Crystal	Functional	Remark	Result	experimental value
Au(001) on a CrB-structured VB(101) substrate	r²SCAN+rVV10	-	W$_{sep}$ 2.89 J m⁻²; work of adhesion (limited to the metal's work of cohesion) 2.79 J m⁻²; wetting angle 0 degrees; equilibrium interfacial distance d$_{0}$ 1.76 angstrom	-
rhombohedral GeSb$_{2}$Te$_{4}$(0001)/rock-salt KF(100) interface	r²SCAN+rVV10	-	W$_{sep}$ 0.17 J m⁻²; minimum interfacial distance 3.62 angstrom; interfacial dipole 0.41 eV	-
orthorhombic BaAg$_{2}$(011)/orthorhombic Ca$_{2}$SnO$_{4}$(010) interface	r²SCAN+rVV10	this method failed a lab check: work of separation	W$_{sep}$ 1.88 J m⁻²	-
Rh(001) on a rutile-structured IrO$_{2}$(101) substrate	r²SCAN+rVV10	-	W$_{sep}$ 3.39 J m⁻²; work of adhesion (limited to the metal's work of cohesion) 3.39 J m⁻²; wetting angle 84 degrees; equilibrium interfacial distance d$_{0}$ 1.53 angstrom	-
antiperovskite Sr$_{3}$BiN(100)/HfO$_{2}$(010) [Pbca] interface	r²SCAN+rVV10	-	W$_{sep}$ 1.74 J m⁻²; minimum interfacial distance 1.94 angstrom	-
orthorhombic PtSi(011)/tetragonal Na$_{2}$HgO$_{2}$(001) interface	r²SCAN+rVV10	this method failed a lab check: work of separation	W$_{sep}$ 1.95 J m⁻²	-
NiAl(110) on NiSi2(110) (fluorite structure)	r²SCAN+rVV10	-	W$_{sep}$ 2.67 J m⁻²; work of adhesion (limited to the metal's work of cohesion) 2.67 J m⁻²; wetting angle 70 degrees; equilibrium interfacial distance d$_{0}$ 1.97 angstrom	-
Sb(0001) on a molybdenum disilicide-structured WSi$_{2}$(001) substrate	r²SCAN+rVV10	-	W$_{sep}$ 1.11 J m⁻²; work of adhesion (limited to the metal's work of cohesion) 0.60 J m⁻²; wetting angle 0 degrees; equilibrium interfacial distance d$_{0}$ 2.32 angstrom	-
Pd(111) on a monoclinic tungsten trioxide-structured WO$_{3}$(010) substrate	r²SCAN+rVV10	this method failed a lab check: a work of adhesion's change between two substrates	W$_{sep}$ 0.62 J m⁻²; work of adhesion (limited to the metal's work of cohesion) 0.62 J m⁻²; wetting angle 132 degrees	-
rhombohedral AgInO$_{2}$(01-12)/TiO$_{2}$(100) [P4$_{2}$/mnm] interface	r²SCAN+rVV10	-	W$_{sep}$ 0.89 J m⁻²; minimum interfacial distance 1.85 angstrom; interfacial dipole -1.19 eV	-
tetragonal CdGeAs$_{2}$(100)/monoclinic Al$_{2}$O$_{3}$(100) interface	r²SCAN+rVV10	-	W$_{sep}$ 0.35 J m⁻²; minimum interfacial distance 2.18 angstrom; interfacial dipole 0.56 eV	-
rutile IrO$_{2}$(110)/C15 PrMg$_{2}$(100) interface	r²SCAN+rVV10	-	W$_{sep}$ 4.30 J m⁻²; minimum interfacial distance 1.94 angstrom; ΔΦ (IrO$_{2}$ relative to PrMg$_{2}$) 2.98 eV	-
B2 TiTc(110)/TiSi$_{2}$(021) [Cmcm] interface	r²SCAN+rVV10	-	W$_{sep}$ 4.18 J m⁻²; minimum interfacial distance 2.25 angstrom; ΔΦ (TiTc relative to TiSi$_{2}$) -0.26 eV	-
monoclinic ScAl$_{3}$N$_{4}$(010) [wurtzite (11-20)]/HfO$_{2}$(011) [Pbca] interface	r²SCAN+rVV10	-	W$_{sep}$ 2.10 J m⁻²; minimum interfacial distance 1.81 angstrom; interfacial dipole -0.09 eV	-
zircon-type HfSiO$_{4}$(100)/trigonal Ho$_{2}$O$_{2}$Se(0001) interface	r²SCAN+rVV10	-	W$_{sep}$ 0.59 J m⁻²; minimum interfacial distance 2.37 angstrom; interfacial dipole -0.22 eV	-
cubic Sc$_{2}$O$_{3}$(100)/tetragonal Ca$_{2}$ZnN$_{2}$(001) interface	r²SCAN+rVV10	-	W$_{sep}$ 1.94 J m⁻²; minimum interfacial distance 1.97 angstrom; interfacial dipole 0.53 eV	-
orthorhombic KCuO$_{2}$(110)/orthorhombic BaPdS$_{2}$(110) interface	r²SCAN+rVV10	-	W$_{sep}$ 0.90 J m⁻²; minimum interfacial distance 2.76 angstrom; interfacial dipole -0.35 eV	-
orthorhombic SrRuO$_{3}$(100)/tetragonal Pt$_{3}$Ge(112) interface	r²SCAN+rVV10	-	W$_{sep}$ 2.25 J m⁻²; minimum interfacial distance 2.13 angstrom; ΔΦ (SrRuO$_{3}$ relative to Pt$_{3}$Ge) -1.72 eV	-
hexagonal PbI$_{2}$(0001) [4H polytype]/InSe(0001) [P-6m2] interface	r²SCAN+rVV10	-	W$_{sep}$ 0.17 J m⁻²; minimum interfacial distance 3.76 angstrom; interfacial dipole -0.06 eV	-
Pm-3m TmTl(110) on Pbca HfO2(011)	r²SCAN+rVV10	this method failed a lab check: work of separation	W$_{sep}$ 1.82 J m⁻²	-
hexagonal MoS$_{2}$(0001)/tetragonal CuInS$_{2}$(101) interface	r²SCAN+rVV10	-	W$_{sep}$ 0.25 J m⁻²; minimum interfacial distance 2.30 angstrom; interfacial dipole -0.23 eV	-
orthorhombic Ca$_{3}$GeO(110)/orthorhombic SrGa$_{2}$Te$_{4}$(010) interface	r²SCAN+rVV10	-	W$_{sep}$ 1.38 J m⁻²; minimum interfacial distance 2.90 angstrom; interfacial dipole -0.34 eV	-
orthorhombic HfSi(110)/cubic FeSi(110) interface	r²SCAN+rVV10	this method failed a lab check: work of separation	W$_{sep}$ 3.49 J m⁻²	-
tetragonal MoSi$_{2}$(001)/tetragonal Cu$_{2}$CdSiTe$_{4}$(001) interface	r²SCAN+rVV10	this method failed a lab check: work of separation	W$_{sep}$ 1.24 J m⁻²	-
Au(001) on a TiO$_{2}$(001) (anatase type) substrate	r²SCAN+rVV10	this method failed a lab check: a work of adhesion's change between two substrates	W$_{sep}$ 0.83 J m⁻²; work of adhesion (limited to the metal's work of cohesion) 0.83 J m⁻²; wetting angle 114 degrees	Au on TiO2: work of adhesion 0.71 J/m² ((110) face, solid metal particles, ultrahigh vacuum, HRSEM particle shape)
Sn(100) on a rutile-structured ZnF$_{2}$(110) substrate	r²SCAN+rVV10	this method failed a lab check: a work of adhesion's change between two substrates	W$_{sep}$ 0.51 J m⁻²; work of adhesion (limited to the metal's work of cohesion) 0.51 J m⁻²; wetting angle 99 degrees	-
fcc Co(110)/orthorhombic PtO$_{2}$(010) interface	r²SCAN+rVV10	this method failed a lab check: work of separation	W$_{sep}$ 3.40 J m⁻²	-
I4/mmm NbPd3(112) on P21/c MoO2(10-1)	r²SCAN+rVV10	-	W$_{sep}$ 2.41 J m⁻²; minimum interfacial distance 2.00 angstrom; ΔΦ (NbPd$_{3}$ relative to MoO$_{2}$) 0.11 eV	-
Ag(001) on Nb-ended Nb2AlC(0001) (211 MAX structure)	r²SCAN+rVV10	-	W$_{sep}$ 3.42 J m⁻²; work of adhesion (limited to the metal's work of cohesion) 2.59 J m⁻²; wetting angle 0 degrees; equilibrium interfacial distance d$_{0}$ 2.38 angstrom	-
δ-NbN(100)/orthorhombic MgB$_{7}$(010) interface	r²SCAN+rVV10	this method failed a lab check: work of separation	W$_{sep}$ 1.74 J m⁻²	-
rhombohedral SnSb$_{2}$Te$_{4}$(0001)/cubic K$_{2}$O(111) interface	r²SCAN+rVV10	-	W$_{sep}$ 0.47 J m⁻²; minimum interfacial distance 3.71 angstrom; interfacial dipole 2.65 eV	-
cubic NiMnSb(100)/D022 NbGa$_{3}$(001) interface	r²SCAN+rVV10	-	W$_{sep}$ 2.89 J m⁻²; minimum interfacial distance 2.24 angstrom; ΔΦ (NiMnSb relative to NbGa$_{3}$) -0.69 eV	-